First-principles data

Task: estimate the r2SCAN result for La2Zn2In (#127).
Answer: density of states within about 0.2 eV of the Fermi level 0.857 states/eV per atom

Task: estimate the HSE06 result for Zn3BN3 (#123).
Answer: calculated band gap 0.0 eV

Task: estimate the HSE06 result for a neutral Al vacancy (site 2 of 2) in BiFeAl2O6 (#146) (calculated in a cell of 40 atoms) (remark: not the ground state).
Answer: calculated widest gap near the Fermi level 1.393 eV, calculated gap between filled and empty levels 0.122 eV, net spin moment of the cell 17 μB and largest spin moment on one atom 4.137 μB

Task: estimate the HSE06 result for Au-site Re in L12 AuCu3 (1 in every 8 substituted).
Answer: substitution energy 2.6 eV

Q: What does rMS-RPBEl give for neutral antisite W on the Ta sublattice in Ta2WMo (#225) (calculated in a cell of 32 atoms)?
A: The density of states within about 0.4 eV of the Fermi level is 0.690 states/eV per atom.

Task: estimate the vdW-DF-cx result for LaMnSbO6(11-20) (#149) (t_film = 7.7 Å).
Answer: calculated band gap 0.9 eV

Q: What does r2SCAN give for Sc4GeO8 (#12)?
A: The calculated smallest direct gap is 4.192 eV.

Q: What does HSE06 give for a slab cut parallel to the (001) plane of LaPtGa2 (film thickness ~9 Å, plane indexed on the ordered lattice, In replacing the outermost Ga atoms)?
A: The density of states within about 0.2 eV of the Fermi level is 0.597 states/eV per atom.